Calculated properties

1. TiLi₂F₆ (P-31m, trigonal): DFT-HSE06 (remark: doubtful) hole mass (harmonic mean over directions) 2.097 m_e
2. Cd5SSe3Te (I4mm): PET-OMAD-S (machine-learned potential) elastic constant C44 20.73 GPa, Poisson's ratio (Hill average) 0.332, longitudinal speed of sound in a polycrystal 3.617 km/s, transverse speed of sound in a polycrystal 1.816 km/s, elastic Debye temperature 213.4 K
3. Pd₃PtTi₂ (Pmm2, orthorhombic): DFT-r2SCAN (remark: doubtful: it relaxed to a cell whose proportions differ from the given one's by over 8%; without LO-TO splitting) highest zone-center phonon frequency 245 cm-1
4. Sc2Sb (P4/nmm): DFT-PBEsol resistivity from phonons at 300 K (in the basal plane) 29.21 μΩ cm, resistivity from phonons at 300 K (along c) 172.3 μΩ cm, electron-phonon coupling constant λ 0.252, electrons' mean free path at 300 K 4.684 nm
5. Ta2Cu (P21/m): DFT-r2SCAN density of states within about 0.2 eV of the Fermi level 0.892 states/eV per atom
6. Al₄PtAg₅La₂ (Cmmm, orthorhombic): DFT-PBEsol longitudinal speed of sound in a polycrystal 4.330 km/s, transverse speed of sound in a polycrystal 2.196 km/s, elastic Debye temperature 272.5 K
7. CuHf3N4 (Pm-3m): DFT-r2SCAN calculated band gap 0.00 eV
8. CaZn2Si (R-3m): optB86b-vdW calculated band gap 0.00 eV